First-principles data

amorphous phase of In-Ga-Zn-O with 1:3:6 cation stoichiometry, Ga atom (with a share of the trapped electrons; neighbours O at 1.88, 1.90 and 1.90 Å; nearest metal Ga at 2.39 Å; 1.27 Å from the defect) at an O vacancy with one H 3.7 Å away (charge -1; as H on metal; the missing O was bonded to 1 Ga and 3 Zn; the metals nearest to the vacant site are Ga at 1.3 Å, Ga at 1.7 Å, Zn at 2.3 Å, Zn at 3.3 Å and Zn at 3.4 Å) by LAK ΔSCF on r²SCAN geometries (remark: not checked against measurements; a learned potential made the glass; metals trap two of the electrons, and in HSE06 such forms are almost never as stable as charge +1; without the cell's charged background, about 0.2 eV higher per unit of positive charge) => E$_{B}$(Ga 2p) − ⟨E$_{B}$(Ga 2p, defect-free film)⟩ -0.49 eV
SiO$_{2}$/GaN (polar faces), Ga atom (bonded to 3 N at 1.96 to 2.00 Å; 0.0 Å from the defect's centre; 0.7 Å into the GaN from the interface at the Ga face (0001) of GaN) at a Ga dangling bond (backed by three N) (charge 0; spin moment 1 μB; 0.7 Å into the GaN from the interface at the Ga face (0001) of GaN) in a stack by HSE06 ΔSCF (remark: atoms' shifts narrowly missed their lab check; one small model of the interface; the mean of any spin-split line) => Ga 2p core-level shift (CLS) referenced to the same atom in the defect-free cell 0.13 eV
coherently strained Al$_{0.25}$Ga$_{0.75}$N on GaN(0001), Ga atom (bonded to 1 H at 1.84 Å and 4 N at 1.98 to 2.04 Å; bonded to the added H; 4.2 Å into the Al0.25Ga0.75N from the interface at the Ga face (0001) of GaN) at interstitial H (charge -1; 4.8 Å into the Al0.25Ga0.75N from the interface at the Ga face (0001) of GaN) in a stack by PBEsol ΔSCF on HSE06 geometries (remark: atoms' shifts narrowly missed their lab check; one small model of the interface; the alloy is an ordered stand-in) => Ga 2p core-level shift (CLS) referenced to the same atom in the defect-free cell -0.67 eV, initial-state component of the Ga 2p CLS vs. the same atom in the defect-free cell -0.65 eV, final-state component of the Ga 2p CLS vs. the same atom in the defect-free cell -0.02 eV
amorphous phase of In-Ga-Zn-O with 3:2:1 cation stoichiometry, Ga atom (neighbours O at 1.87, 1.88, 1.90, 1.91 and 2.15 Å; nearest metal Zn at 3.02 Å), defect-free, melt-quenched sample 6 by r²SCAN ΔSCF (remark: not checked against measurements; a learned potential made the glass) => E$_{B}$(Ga 2p) − ⟨E$_{B}$(Ga 2p, defect-free film)⟩ -0.12 eV
amorphous phase of In-Ga-Zn-O with 1:2:1 cation stoichiometry, Ga atom (with a share of the trapped electrons; neighbours O at 1.89, 1.93 and 1.96 Å; nearest metal Ga at 2.44 Å; 1.55 Å from the defect) at an O vacancy (charge 0; the missing O was bonded to 2 Ga and 1 Zn; nearest metals Ga at 1.6 Å, Ga at 1.9 Å, Zn at 2.6 Å, Ga at 3.0 Å and Ga at 3.1 Å) by LAK ΔSCF on r²SCAN geometries (remark: not checked against measurements; a learned potential made the glass) => E$_{B}$(Ga 2p) − ⟨E$_{B}$(Ga 2p, defect-free film)⟩ -0.09 eV
amorphous gallium zinc oxide with an atomic Ga:Zn ratio of 5:1, Ga atom (neighbours O at 1.87, 1.92 and 1.93 Å; H at 1.56 Å; nearest metal Ga at 3.04 Å; 1.56 Å from the defect) at an O vacancy with one H 2.9 Å away (charge -1; as H on metal; the missing O was bonded to 3 Ga; the metals nearest to the vacant site are Ga at 1.6 Å, Ga at 1.6 Å, Ga at 2.1 Å, Ga at 3.4 Å and Ga at 3.4 Å) by r²SCAN ΔSCF (remark: not checked against measurements; a learned potential made the glass; metals trap two of the electrons; without the cell's charged background, about 0.2 eV higher per unit of positive charge) => E$_{B}$(Ga 2p) − ⟨E$_{B}$(Ga 2p, defect-free film)⟩ -0.25 eV
amorphous phase of In-Ga-Zn-O with 1:4:1 cation stoichiometry, Ga atom (neighbours O at 1.85, 1.86 and 1.95 Å; H at 1.61 Å; nearest metal Ga at 3.11 Å; 1.61 Å from the defect) at an O vacancy holding two H (charge +2; as one H on metal and a hydroxyl; the missing O was bonded to 2 Ga and 1 Zn; nearest metals Ga at 1.8 Å, Ga at 1.9 Å, Zn at 2.6 Å, Ga at 2.9 Å and Ga at 3.7 Å) by HSE06 ΔSCF on r²SCAN geometries (remark: not checked against measurements; a learned potential made the glass; without the cell's charged background, about 0.2 eV higher per unit of positive charge) => E$_{B}$(Ga 2p) − ⟨E$_{B}$(Ga 2p, defect-free film)⟩ 0.13 eV
amorphous phase of In-Ga-Zn-O with 1:1:2 cation stoichiometry, Ga atom (neighbours O at 1.90, 2.00, 2.03, 2.09 and 2.17 Å; H at 1.72 Å; nearest metal In at 2.93 Å; 1.72 Å from the defect) at interstitial H (charge -1; as H on metal; nearest metals Ga at 1.7 Å, Zn at 2.2 Å, In at 2.2 Å, Zn at 2.8 Å and In at 3.1 Å) by LAK ΔSCF on r²SCAN geometries (remark: not checked against measurements; a learned potential made the glass; usually not the lowest form at this charge; without the cell's charged background, about 0.2 eV higher per unit of positive charge) => E$_{B}$(Ga 2p) − ⟨E$_{B}$(Ga 2p, defect-free film)⟩ -0.03 eV
amorphous gallium zinc oxide with an atomic Ga:Zn ratio of 1:5, Ga atom (with a share of the trapped electrons; neighbours O at 1.91, 1.94 and 1.95 Å; nearest metal Zn at 2.42 Å; 1.6 Å from the defect) at an O vacancy with one H 2.8 Å away (charge -1; as H on metal; the missing O was bonded to 1 Ga and 2 Zn; the metals nearest to the vacant site are Zn at 1.5 Å, Ga at 1.6 Å, Zn at 1.9 Å, Zn at 3.2 Å and Zn at 3.5 Å) by r²SCAN ΔSCF (remark: not checked against measurements; a learned potential made the glass; metals trap two of the electrons, and in HSE06 such forms are almost never as stable as charge +1; without the cell's charged background, about 0.2 eV higher per unit of positive charge) => E$_{B}$(Ga 2p) − ⟨E$_{B}$(Ga 2p, defect-free film)⟩ -0.29 eV
amorphous indium gallium oxide with an atomic In:Ga ratio of 1:5, Ga atom (neighbours O at 1.80, 1.80, 1.82 and 1.90 Å; nearest metal Ga at 2.82 Å; 3.75 Å from the defect) at an O vacancy (charge +2; the missing O was bonded to 4 Ga; nearest metals Ga at 2.2 Å, Ga at 2.3 Å, Ga at 3.1 Å, Ga at 3.1 Å and Ga at 3.1 Å) by LAK ΔSCF on r²SCAN geometries (remark: not checked against measurements; a learned potential made the glass; includes a lasting rearrangement of the glass; without the cell's charged background, about 0.2 eV higher per unit of positive charge) => E$_{B}$(Ga 2p) − ⟨E$_{B}$(Ga 2p, defect-free film)⟩ -0.64 eV
amorphous In-Ga-Zn oxide (In:Ga:Zn = 2:1:2), Ga atom (with a share of the trapped electrons; neighbours O at 1.92, 1.94 and 1.97 Å; nearest metal Zn at 2.41 Å; 1.82 Å from the defect) at an O vacancy holding one H (charge -1; as H on metal; the missing O was bonded to 1 In, 1 Ga and 1 Zn; nearest metals Ga at 1.8 Å, Zn at 1.9 Å, Zn at 2.5 Å, In at 2.7 Å and Ga at 3.6 Å) by LAK ΔSCF on r²SCAN geometries (remark: not checked against measurements; a learned potential made the glass; it may ionize in a larger cell; metals trap two of the electrons, and in HSE06 such forms are almost never as stable as charge +1; without the cell's charged background, about 0.2 eV higher per unit of positive charge) => E$_{B}$(Ga 2p) − ⟨E$_{B}$(Ga 2p, defect-free film)⟩ -0.76 eV
wurtzite AlN (P6$_{3}$mc), Ge$_\text{Al}$-Ga$_\text{Al}$ associate, charge +1, atom: Ga with 4 N at 1.93 to 1.98 Å, part of the defect by PBEsol ΔSCF on r²SCAN geometries (remark: such values missed their lab check, which had only other elements) => Ga 2p binding energy minus that of gallium substituting for aluminum in charge state 0 0.55 eV
amorphous gallium zinc oxide with an atomic Ga:Zn ratio of 1:1, Ga atom (neighbours O at 1.75, 1.76 and 1.79 Å; nearest metal Ga at 2.95 Å; 2.86 Å from the defect) at an O vacancy (charge +2; the missing O was bonded to 2 Ga and 1 Zn; nearest metals Zn at 2.0 Å, Ga at 2.2 Å, Ga at 2.9 Å, Zn at 3.3 Å and Ga at 3.5 Å) by r²SCAN ΔSCF (remark: not checked against measurements; a learned potential made the glass; without the cell's charged background, about 0.2 eV higher per unit of positive charge) => E$_{B}$(Ga 2p) − ⟨E$_{B}$(Ga 2p, defect-free film)⟩ 1.14 eV
amorphous phase of In-Ga-Zn-O with 2:1:1 cation stoichiometry, Ga atom (with a share of the trapped electrons; neighbours O at 1.85, 1.89 and 2.00 Å; nearest metal Ga at 2.56 Å; 1.57 Å from the defect) at an O vacancy (charge 0; the missing O was bonded to 1 In, 2 Ga and 1 Zn; nearest metals Ga at 1.6 Å, Ga at 1.6 Å, In at 2.2 Å, Zn at 2.4 Å and In at 3.7 Å) by r²SCAN ΔSCF (remark: not checked against measurements; a learned potential made the glass) => E$_{B}$(Ga 2p) − ⟨E$_{B}$(Ga 2p, defect-free film)⟩ 0.03 eV
amorphous indium gallium oxide with an atomic In:Ga ratio of 1:2, Ga atom (neighbours O at 1.81, 1.84, 1.86 and 1.90 Å; nearest metal In at 2.93 Å; 1.99 Å from the defect) at an O vacancy (charge +2; the missing O was bonded to 1 In and 2 Ga; nearest metals Ga at 1.7 Å, Ga at 2.0 Å, In at 2.5 Å, Ga at 3.0 Å and Ga at 3.0 Å) by HSE06 ΔSCF on r²SCAN geometries (remark: not checked against measurements; a learned potential made the glass; without the cell's charged background, about 0.2 eV higher per unit of positive charge) => E$_{B}$(Ga 2p) − ⟨E$_{B}$(Ga 2p, defect-free film)⟩ 0.16 eV
Al$_{2}$O$_{3}$/In$_{0.5}$Ga$_{0.5}$As(110), Ga atom (bonded to 1 F at 1.92 Å and 3 As at 2.43 to 2.57 Å; bonded to the added F; 1.4 Å into the In0.5Ga0.5As from the interface) at an As dangling bond (backed by two Ga and one In) with added F (charge -2; 1.7 Å into the In0.5Ga0.5As from the interface) in a stack by r²SCAN ΔSCF on HSE06 geometries (remark: atoms' shifts narrowly missed their lab check; one small model of the interface; the alloy is an ordered stand-in; the passivant doesn't stay bonded at the defect; the defect has rebonded away from its first site) => Ga 2p core-level shift (CLS) referenced to the same atom in the defect-free cell -1.08 eV
bilayer of a-SiO$_{2}$ on top of a-InGaZnO$_{4}$, Ga atom (bonded to 4 O at 1.80 to 2.03 Å; 2.8 Å from the defect's centre; 3.5 Å into the amorphous InGaZnO4 from the interface) at an O vacancy with 2 N in place of 2 O beside it (charge +5; spin moment 1 μB; 1.4 Å into the amorphous InGaZnO4 from the interface) in a stack by HSE06 ΔSCF (remark: atoms' shifts narrowly missed their lab check; one small model of the interface; the mean of any spin-split line; includes a wider rearrangement of the stack; an unsure alignment; atoms move off their sites; the defect has rebonded away from its first site) => Ga 2p binding energy shift relative to the average inside the defect-free amorphous InGaZnO$_{4}$ 1.28 eV
amorphous gallium zinc oxide with an atomic Ga:Zn ratio of 2:1, Ga atom (with a share of the trapped electrons; neighbours O at 1.89, 1.91 and 1.97 Å; nearest metal Ga at 2.53 Å; 3.12 Å from the defect) at an O vacancy holding one H (charge -1; as H on metal; the missing O was bonded to 2 Ga and 1 Zn; nearest metals Ga at 1.8 Å, Ga at 1.9 Å, Ga at 3.1 Å, Ga at 3.1 Å and Zn at 3.3 Å) by LAK ΔSCF on r²SCAN geometries (remark: not checked against measurements; a learned potential made the glass; metals trap two of the electrons; without the cell's charged background, about 0.2 eV higher per unit of positive charge) => E$_{B}$(Ga 2p) − ⟨E$_{B}$(Ga 2p, defect-free film)⟩ -0.37 eV
amorphous Al$_{2}$O$_{3}$ on the ($\bar{2}$01) surface of β-Ga$_{2}$O$_{3}$, Ga atom (bonded to 5 O at 1.81 to 2.09 Å; 2.5 Å from the defect's centre; 0.1 Å into the β-Ga2O3 from the interface) at interstitial H (charge +1; 0.1 Å into the amorphous Al2O3 from the interface) in a stack by r²SCAN ΔSCF on HSE06 geometries (remark: atoms' shifts narrowly missed their lab check; one small model of the interface; the glass has partly ordered) => total Ga 2p core-level shift referenced to the mean line of defect-free β-Ga$_{2}$O$_{3}$ 0.98 eV
a-Ga$_{2}$O$_{3}$, Ga atom (with a share of the trapped electrons; neighbours O at 1.89, 2.03, 2.04 and 2.10 Å; nearest metal Ga at 2.42 Å; 3.63 Å from the defect) at an O vacancy holding one H (charge -1; as H on metal; the missing O was bonded to 3 Ga; nearest metals Ga at 1.9 Å, Ga at 2.0 Å, Ga at 2.2 Å, Ga at 3.0 Å and Ga at 3.2 Å) by HSE06 ΔSCF on r²SCAN geometries (remark: not checked against measurements; a learned potential made the glass; metals trap two of the electrons; without the cell's charged background, about 0.2 eV higher per unit of positive charge) => E$_{B}$(Ga 2p) − ⟨E$_{B}$(Ga 2p, defect-free film)⟩ -1.20 eV
bilayer of a-HfO$_{2}$ on top of a-In$_{3}$GaZn$_{2}$O$_{8}$, Ga atom (bonded to 3 O at 1.85 to 1.97 Å and 1 Zn at 2.48 Å; 1.4 Å from the defect's centre; 1.1 Å into the amorphous In3GaZn2O8 from the interface) at an O vacancy (charge 0; 0.5 Å into the amorphous In3GaZn2O8 from the interface) in a stack by r²SCAN ΔSCF on HSE06 geometries (remark: atoms' shifts narrowly missed their lab check; one small model of the interface) => Ga 2p binding energy shift relative to the average inside the defect-free amorphous In$_{3}$GaZn$_{2}$O$_{8}$ -0.28 eV
zinc-blende GaP (F-43m), Cd on Ga's site next to a vacancy of P, charge -2, atom: Ga with 3 P at 2.41 to 2.51 Å and 1 Cd at 2.74 Å, 2.1 Å from the defect by r²SCAN ΔSCF (remark: such values missed their lab check, which had only other elements; one k-point can split like atoms by about 0.3 eV) => Ga 2p binding energy shift with respect to the pristine bulk -1.29 eV, Ga 2p BE shift due to initial-state effects, relative to the perfect lattice -1.15 eV, core-hole screening component of the gallium 2p XPS chemical shift vs. the defect-free crystal -0.14 eV